[PET-MAD-S 1.6 (machine-learned potential)] SbSc3S4Te2 in Cm: softest optical mode frequency at q = 0 (negative if unstable) = 38.47 cm⁻¹
[DFT (r2SCAN)] W2MoNi in Fm-3m, no. 225: heat of formation = 0.29 eV atom⁻¹
[DFT (PBEsol)] Y2ZrCu6 in P6/mmm: near-Fermi-level density of states (DOS, window half-width ≈ 0.2 eV) = 0.689 states/eV per atom, G_VRH = 27.06 GPa, E_VRH = 74.51 GPa, C11 = 166.6 GPa, C12 = 117.9 GPa, C13 = 72.44 GPa
[DFT (PBEsol)] Ca3YNP2 in Immm, no. 71, uniaxial strain ∥ [001]: -0.75%: effective mass of electrons = 0.24 m₀